Simulation summary

compound	symmetry	system	theory	remark	result
(001)-oriented Ta<sub>2</sub>Mo<sub>9</sub> surface	P-1	13.6 Å film	PBEsol	-	γ<sub>surf</sub> 3.66 J m-2
Co<sub>6</sub>BSi<sub>2</sub>	P-62m	-	PBEsol	-	density of states N(E) averaged over approximately E<sub>F</sub> ± 0.4 eV 1.065 states/eV per atom; spin polarization P close to the Fermi level -40.55 %; largest local spin magnetic moment μ<sub>spin</sub> 0.924 Bohr magnetons
fluorite-type AuIn<sub>2</sub>	-	gold-site tungsten (W<sub>Au</sub>), 1 in 8	HSE06	-	substitution energy E<sub>sub</sub> 3.52 eV
(100)-oriented NbPd<sub>7</sub> surface	I4/mmm	3.9 Å film	PBEsol	-	density of states N(E) averaged over approximately E<sub>F</sub> ± 0.2 eV 0.691 states/eV per atom
Y<sub>2</sub>MnSe<sub>4</sub>	I4<sub>1</sub>/amd	manganese-site iron (Fe<sub>Mn</sub>), 1 in 4	r2SCAN+rVV10	doubtful: the cell isn't fully relaxed	total magnetic moment per cell 19 Bohr magnetons; largest local spin magnetic moment μ<sub>spin</sub> 4.482 Bohr magnetons
BeZnHg3Te5	P1	-	r²SCAN	-	ΔH<sub>f</sub> -0.31 eV/atom
Ti2Zn5Sn	Pbam	Cd substituting for Zn (site 3 of 3), 1 in 20	PBEsol	-	density of states N(E) averaged over approximately E<sub>F</sub> ± 0.4 eV 0.429 states/eV per atom
rock-salt gallium telluride	-	-	r²SCAN	-	density of states N(E) averaged over approximately E<sub>F</sub> ± 0.2 eV 0.400 states/eV per atom; Fermi-surface average of v<sub>F</sub> 11.31 10⁵ m/s
BaPd<sub>6</sub>Ge<sub>4</sub>	P-6m2	-	AM05	-	density of states N(E) averaged over approximately E<sub>F</sub> ± 0.4 eV 0.442 states/eV per atom
La<sub>6</sub>P<sub>3</sub>As<sub>2</sub>Bi	P-1	neutral arsenic vacancy (V<sub>As</sub>), 36-atom cell	r²SCAN	-	mean outward relaxation of the nearest neighbours around the defect 0.147 Å; largest displacement of a host atom 0.191 Å
Hf<sub>2</sub>ZrAlN	Cmc2<sub>1</sub>	-	PET-OMAD-S (machine-learned potential)	-	polycrystalline transverse sound velocity 2.870 km s⁻¹; Debye temperature from elastic wave velocities 371.8 K
(100)-oriented YbCuAs<sub>2</sub> surface	P4/nmm	7.8 Å film	HSE06	-	work function 4.58 eV
Au<sub>4</sub>In<sub>4</sub>SnBi<sub>3</sub>	Pm	-	HSEsol	-	calculated band-gap energy 0.00 eV
Fe<sub>6</sub>Co<sub>3</sub>Ni<sub>3</sub>Pt<sub>2</sub>	Amm2	-	PBEsol	-	average nearest-neighbor distance around Ni (CN = 8) 2.458 Å
Bi2Se3O10	C2/c	Sb substituting for Se (3-fold site), 1 in 6	PBEsol	-	substitution energy E<sub>sub</sub> -0.19 eV
BaMg3	P63/mmc	(0001) surface, 8.1 Å film	PBEsol	-	work function 2.64 eV
In<sub>5</sub>PAs<sub>2</sub>Sb<sub>2</sub>	Imm2	-	HISS+SOC	-	calculated lowest direct bandgap 0.416 eV
Sr<sub>3</sub>Hf<sub>2</sub>O<sub>7</sub>	Ccce	oxygen-site sulfur (S<sub>O</sub>) (site 2 of 3), 1 in 14	r²SCAN	doubtful	substitution energy E<sub>sub</sub> 2.24 eV
Pd<sub>5</sub>Ag<sub>4</sub>	I4/mmm	-	PET-MAD-S 1.6 (machine-learned potential)	-	ΔH<sub>f</sub> -0.02 eV/atom
Ta3S2	I4/mmm	-	rMS-RPBEl	doubtful	density of states N(E) averaged over approximately E<sub>F</sub> ± 0.4 eV 0.535 states/eV per atom
Ga4Al2P3Sb3	Cm	In substituting for Al (next to 2 P and 2 Sb), 1 in 6	HSE06	-	calculated widest gap in the density of states around E<sub>F</sub> 1.141 eV; calculated E<sub>gap</sub> (HOMO-LUMO) 1.141 eV
lutetium oxychloride	C2/m	-	HSE06+BSE	doubtful	binding energy E<sub>b</sub> of the lowest-energy direct exciton 0.963 eV; n<sub>BSE</sub>(589 nm) 2.020
Hf4Ni7PdSn4	P-43m	-	HISS	-	average volume per atom 15.3 A^3/atom
TaNbW2Co6Ni6	Imm2	-	r²SCAN	-	ρ 12.09 g cm⁻³; average nearest-neighbor distance 2.476 Å; length of lattice vector a 5.110 Å; unit-cell edge length b 8.242 Å; c 8.790 Å; average nearest-neighbor distance around Ta (CN = 12) 2.556 Å